Simulation summary

1. hexagonal gallium telluride, freestanding sheet, N = 2 layers: PBE+D3(BJ) ionization energy 4.89 eV; vs expt.: GaTe (C2/m): ionisation energy 4.95 eV
2. Co2Pd, (110) film, about 7 Å thick ({100} on the underlying cubic axes), with Cu for the outermost Pd: PBEsol density of states within about 0.2 eV of the Fermi level 0.925 states/eV per atom, spin polarisation near the Fermi level -66.30 %, largest spin moment on one atom 1.869 μB
3. NbSnS2 (space group P63/mmc), neutral Sn vacancy, 32-atom cell: r2SCAN density of states within about 0.4 eV of the Fermi level 0.402 states/eV per atom
4. SnSSe (space group P3m1): HSE06 theoretical smallest direct gap 1.815 eV
5. ordered Al$_{0.75}$Ga$_{0.25}$P$_{0.125}$As$_{0.875}$ (space group Cm): revPBE energy of mixing from Ga8PAs7 and Al8PAs7 in the Cm structure 4.169 meV/atom
6. B2 ZrRu (space group Pm$\bar{3}$m), substitutional W on the Zr site, 1 of 16 replaced: BLYP density of states within about 0.4 eV of the Fermi level 0.509 states/eV per atom
7. aluminum monoxycarbide (space group P$\bar{6}$m2), neutral Al-site vacancy (next to 3 C and 2 O), 32-atom cell, chemical potentials of the pure elements: r²SCAN+rVV10 (remark: doubtful: it includes the strain energy of another functional's geometry) defect formation energy 6.09 eV
8. WMoO6 (space group Pm), sheet, 1 layer: PBE (remark: doubtful: it includes the strain energy of another functional's geometry) energy of formation -2.03 eV/atom
9. hafnium silicate (space group F$\bar{4}$3m), substitutional Ga on the Si site, 1 of 4 replaced: PBE lattice constant a 8.362 Å, mean distance from the doped site to its 4 nearest neighbours 1.828 Å, change in volume per atom 4.329 %
10. Pt$_{2}$Pd$_{4}$GeSi$_{2}$ (1 1 0) (space group Amm2), d$_{slab}$ = 5.2 Å: PBEsol work function 4.68 eV
11. B2 nickel monoaluminide, substitutional Pb on the Al site, 1 of 16 replaced: PET-OMAD-S (machine-learned potential) substitution energy 2.87 eV
12. ordered Ga$_{0.75}$Al$_{0.25}$Sb$_{0.5}$As$_{0.5}$ (space group P$\bar{4}$m2), substitutional Pb on the Al site, 1 of 4 replaced: PBEsol substitution energy 1.24 eV